Computed values

## bare (010) β-Ga2O3, Al atom (in CH3AlCl; bonded to C and Cl, and to 2 O of the surface) of reacted AlMe2Cl (split into CH3AlCl (on Ga and O) and CH3 (on Ga)), areal coverage of 0.73 per square nanometer
r²SCAN ΔSCF on r²SCAN+rVV10 geometries results
remark: its lab check passed, but had no case like this; the surface is metastable, as it has a lower form; its calibration, in a metal, may not carry over; other products may be lower
BE(Al 2p3/2) relative to E_vac of the surface prior to adsorption (single-line experimental calibration): 80.05 eV

## post-reaction complex of the ligand exchange SiCl2(CH2CH3)2 + Zn(C2H5)2 → SiCl(CH2CH3)3 + Zn(C2H5)Cl in the gas phase, singlet state
ωB97X-D3(BJ) results
d(Zn–Cl) for the bond formed by the reaction: 2.14 Å
Mayer bond index of the Zn-Cl bond that the reaction creates: 0.92

## bare (10-10) β-Si3N4, F atom (bonded to Si of the surface; one of 2 alike) of reacted WF6 (split into F4W (on N) and 2 × F (on Si)), areal coverage of 0.76 per square nanometer
r²SCAN on r²SCAN+rVV10 geometries results
remark: other products may be lower
ground-state Bader charge of F: -0.84 e
atoms-in-molecules (AIM) charge on F with the core vacancy present and its charge counted: -0.01 e
adsorbate Bader electron gain in the core-hole state (overstates charge transfer): 0.18

## a free-standing (001) film of 6 cation layers cut from polar orthorhombic (Pca21) HfO2, polar axis c, at -3% biaxial strain, with 1 × (OH⁻ added on the positive face and H⁺ added on the negative face) per 25 Å² cell
PBEsol on r²SCAN+rVV10 geometries results
remark: not checked against measurements; rough, as the bare film leaves this phase
ΔE per surface charge pair added by H2O uptake, vs. the bare slab (negative if favorable): -0.389 eV

## amorphous phase of SnO2, one Kr atom, at one cell's bottleneck, in a ring of 5 Sn and 5 O atoms, centred 1.64 Å from the nearest atom of the undisturbed glass, closest contact Kr to O 2.59 Å
transition-state theory on r²SCAN+rVV10 results
remark: not checked against measurements; a learned potential made the glass; bonds of the glass change; uncertain by an order of magnitude or more; a real film may be far more permeable
base-10 logarithm of the gas permeability of that cell in mol/(m·s·Pa) at 25 °C in the dilute limit: -94.3
base-10 logarithm of the gas permeability of that cell in mol/(m·s·Pa) at 200 °C in the dilute limit: -64.8
base-10 logarithm of the gas permeability of that cell in mol/(m·s·Pa) at 400 °C in the dilute limit: -49.9

## aqueous cleavage of the Zn-O bond of Zn(OH)(H2O)2-OGa(OH)2(H2O) (a cluster model of an oxide of In, Ga, Zn or Sn, such as IGZO or ITO) by H2O2 (keeping its O-O bond), 3 additional explicit water molecules, 1 M etchant, pathway in which the metal first binds the incoming group
PBE0-D3(BJ)/SMD//B3LYP-D4 results
remark: this method missed its lab check; the metal has fewer neighbors than in many solids, so may react far more easily than its film; the metal may hold too few waters; ωB97M-V's barriers on metals are below measured ones; forms with a further bridge, which can be much lower, were left out
Gibbs free energy barrier at 25 °C (largest rise from the reactants or any preceding minimum): 12.0 kJ mol⁻¹
log10 k (Eyring, per bond, k in s⁻¹, 25 °C, 1 M etchant): 10.7

## monoclinic ZrO2 (P21/c), Ca on Zr's site next to Cl on O's site, charge 0, spin 1/2, on the O site with 3 Zr at a mean 2.09 Å, about C1 symmetry, nucleus: Zr with 7 O at 2.07 to 2.29 Å and 1 Cl at 2.87 Å, 2.13 Å from the atom with the most spin
r²SCAN on HSE06 geometries results
remark: this charge is never the stable one
⁹¹Zr quadrupole coupling constant C_Q: -24.9 MHz
local spin population from Voronoi analysis: -0.011 electrons

## Nb solute at the CSL-matched Cu(111)‖Ru(0001) interface, energetically most stable site, one solute per 0.72 nm², matched 13:12 in surface cells, 16.1° rotated, Ru at -2.7% and -2.7% strain
DFT (r2SCAN) results
remark: an idealized interface, with no sites tried inside the Ru
shortest Nb-Ru distance from the solute: 2.33 Å
shortest Nb-Cu distance from the solute: 2.60 Å
Bader charge of the Nb solute: 1.20 e
Voronoi volume of the Nb solute: 13.6 Å3

## NiCp(NO) adsorbed on Ni/Si-terminated NiSi(111) precovered with 4.3 I per nm², slab area 1.16 × 10⁻¹⁴ cm² per cell
rev-vdW-DF2 results
remark: the layer rearranges into a higher form than its reference, and a lower one may exist
minimum bond length from adsorbed-species nickel to surface silicon: 2.32 Å
shortest adsorbate-surface Ni-Ni bond length: 2.67 Å
minimum bond length from adsorbed-species nitrogen to surface silicon: 1.81 Å
minimum bond length from adsorbed-species oxygen to surface silicon: 1.80 Å
minimum bond length from adsorbed-species oxygen to surface nickel: 2.16 Å
maximum Ni-C bond length within the adsorbate: 2.15 Å

## OH-terminated α-cristobalite SiO2(101) with 4.9 single Si-OH groups per nm², band of the skeletal bend at CH bonded to two C and Hf (the lower in wavenumber of 2 such; 4 modes per cell) at the reacting site after the step O-H* + HfCp2Me2 → O-Hf(C5H5)2Me* + CH4, computational cell 1.6 nm² in area
DFT (PBEsol) results
remark: such values missed their lab check in r2SCAN+rVV10; the product may have lower forms
harmonic freq. (intensity-weighted avg.): 610 cm^-1

## exchange reaction ScH2Cl(g) + BH3(g) → ScH3(g) + BH2Cl(g)
PW6B95-D3(BJ)//ωB97X-D3(BJ) results
remark: not checked against measurements
enthalpy of reaction at 298 K: 131.8 kJ mol⁻¹

## Rh at the Σ13 (431) symmetric tilt grain boundary about [-111] in bcc Mo, A = 1.01 nm² per solute
DFT (r2SCAN) results
remark: this method missed its lab check
E_seg,min (from a bulk Mo substitutional site, negative if bound): -1.03 eV

## Nb at a Σ = 13 (31-40)[0001] symmetric tilt GB in hexagonal close-packed Ru, Ru substitutional site, 2.2 Å off the boundary plane, 1 solute/0.83 nm²
DFT (r2SCAN) results
remark: this method missed its lab check
impurity segregation energy with respect to the substitutional position in bulk Ru (negative = attractive): -0.48 eV

## bulk MnCl2 (R-3m), etch reaction MnCl2(s) + en(g) → MnCl2(en)(g) (en = ethylenediamine)
r²SCAN+rVV10 results
overall energy of reaction per atom etched: 0.35 eV

## RuSi (ruthenium monosilicide) (#221), Sb dissolved, chemical potentials bounded by the elemental phases or spontaneous vacancy formation, competing compounds not considered
PBEsol on r²SCAN geometries results
remark: not checked against measurements
equilibrium interstitial diffusion activation energy Q in the Ru-rich limit, measured from its lowest-energy site: 9.36 eV
equilibrium interstitial diffusion activation energy Q in the Si-rich limit, measured from its lowest-energy site: 8.44 eV

## amorphous In-Ga-Zn oxide (In:Ga:Zn = 10:1:1), O atom (neighbours Ga at 1.92 Å (which has 3 O), In at 2.10 Å (6 O), In at 2.12 Å (6 O); 3.14 Å from the defect) at an O vacancy with one H 3.3 Å away (charge -1; as H on metal; the missing O was bonded to 2 Ga and 1 Zn; the metals nearest to the vacant site are Ga at 1.6 Å, In at 2.0 Å, Ga at 2.2 Å, Zn at 3.3 Å and In at 3.7 Å)
LAK ΔSCF on r²SCAN geometries results
remark: not checked against measurements; a learned potential made the glass; it may ionize in a larger cell; metals trap two of the electrons, and in HSE06 such forms are almost never as stable as charge +1; includes a lasting rearrangement of the glass; without the cell's charged background, about 0.2 eV higher per unit of positive charge
ΔBE(O 1s) relative to the O mean in the defect-free film: -0.40 eV